formula	symmetry	method	result
La6Sb3TeSe2	#12	r2SCAN+rVV10	band centre from the Fermi level (filled shells, Se 4p) -4.27 eV
NaSn2Sb2	#166	r2SCAN+rVV10	band centre from the Fermi level (filled shells, Sb 5p) -2.07 eV
TlPdSe	#12	r2SCAN+rVV10	band centre from the Fermi level (filled shells, Se 4p) -3.22 eV
Tl2PdSe2	#55	r2SCAN+rVV10	band centre from the Fermi level (filled shells, Se 4p) -3.08 eV
SnTa3Te6	#193	r2SCAN+rVV10	band centre from the Fermi level (filled shells, Te 5s) -11.66 eV; electrons per atom (filled shells, Te 5p) 4.2; band centre from the Fermi level (filled shells, Te 5p) -3.26 eV
Ce5Cu19P12	P31m	r²SCAN	band centre from the Fermi level (filled shells, P 3p) -4.12 eV
Y8GeBi3Te4	#166	r2SCAN+rVV10	band centre from the Fermi level (filled shells, Bi 6s) -11.48 eV; electrons per atom (filled shells, Bi 6p) 3.9; band centre from the Fermi level (filled shells, Bi 6p) -2.89 eV; electrons per atom (filled shells, Te 5s) 1.6; band centre from the Fermi level (filled shells, Te 5s) -12.65 eV; electrons per atom (filled shells, Te 5p) 4.6
La4GeBiS2	#10	r2SCAN+rVV10	band centre from the Fermi level (filled shells, Ge 4p) -1.22 eV; electrons per atom (filled shells, Bi 6s) 1.5; band centre from the Fermi level (filled shells, Bi 6s) -10.63 eV; electrons per atom (filled shells, Bi 6p) 3.6; band centre from the Fermi level (filled shells, Bi 6p) -2.09 eV; electrons per atom (filled shells, S 3p) 4.6
BaZnAm2S5	I4/mcm	r²SCAN	band centre from the Fermi level (filled shells, Am 5f) -0.81 eV; electrons per atom (filled shells, S 3p) 4.8; band centre from the Fermi level (filled shells, S 3p) -2.46 eV
Ag2BiSnSe4	R3m	r²SCAN	band centre from the Fermi level (filled shells, Sn 5s) -5.99 eV; electrons per atom (filled shells, Sn 5p) 1.8; electrons per atom (filled shells, Se 4p) 4.6; band centre from the Fermi level (filled shells, Se 4p) -2.90 eV
Y5SbTe5	#12	r2SCAN+rVV10	band centre from the Fermi level (filled shells, Te 5s) -12.20 eV; electrons per atom (filled shells, Te 5p) 4.6; band centre from the Fermi level (filled shells, Te 5p) -3.81 eV
InTeS	Cmcm	r2SCAN+rVV10	band centre from the Fermi level (filled shells, Te 5p) -3.24 eV; electrons per atom (filled shells, S 3p) 4.6; band centre from the Fermi level (filled shells, S 3p) -3.48 eV
La4As3Se	Pmmm	r2SCAN+rVV10	band centre from the Fermi level (filled shells, As 4p) -2.37 eV; electrons per atom (filled shells, Se 4p) 4.5; band centre from the Fermi level (filled shells, Se 4p) -4.09 eV
KEuAg2Te4	#99	r2SCAN+rVV10	band centre from the Fermi level (filled shells, Eu 4f) -0.22 eV; electrons per atom (filled shells, Te 5s) 1.8; band centre from the Fermi level (filled shells, Te 5s) -11.27 eV; electrons per atom (filled shells, Te 5p) 4.5; band centre from the Fermi level (filled shells, Te 5p) -2.80 eV
CuGeP2	#122	r²SCAN	band centre from the Fermi level (filled shells, P 3p) -3.40 eV
La6Ge2Bi3Te	#12	r2SCAN+rVV10	band centre from the Fermi level (filled shells, Te 5s) -11.34 eV; electrons per atom (filled shells, Te 5p) 4.4; band centre from the Fermi level (filled shells, Te 5p) -3.12 eV
Y8ZnP3Te4	#166	r2SCAN+rVV10	band centre from the Fermi level (filled shells, Te 5s) -12.29 eV; electrons per atom (filled shells, Te 5p) 4.6; band centre from the Fermi level (filled shells, Te 5p) -3.90 eV
Y2Ru2CP2	#12	r²SCAN	band centre from the Fermi level (filled shells, P 3p) -4.68 eV
Ba2AlSb2	#72	r2SCAN+rVV10	band centre from the Fermi level (filled shells, Sb 5p) -2.80 eV
BaPdNpS3	#11	r²SCAN	band centre from the Fermi level (filled shells, Np 5f) -1.02 eV; electrons per atom (filled shells, S 3p) 4.8; band centre from the Fermi level (filled shells, S 3p) -3.38 eV
BaSn2Bi2	R-3m	r2SCAN+rVV10	band centre from the Fermi level (filled shells, Bi 6s) -11.16 eV; electrons per atom (filled shells, Bi 6p) 3.9; band centre from the Fermi level (filled shells, Bi 6p) -2.48 eV
LaAuBi2	#139	r2SCAN+rVV10	band centre from the Fermi level (filled shells, Bi 6s) -10.97 eV; electrons per atom (filled shells, Bi 6p) 3.3; band centre from the Fermi level (filled shells, Bi 6p) -2.59 eV
AcHI	#166	r2SCAN+rVV10	band centre from the Fermi level (filled shells, I 5p) -4.70 eV
La4SbP3	Pmmm	r2SCAN+rVV10	band centre from the Fermi level (filled shells, Sb 5p) -1.50 eV; electrons per atom (filled shells, P 3p) 4.0; band centre from the Fermi level (filled shells, P 3p) -1.60 eV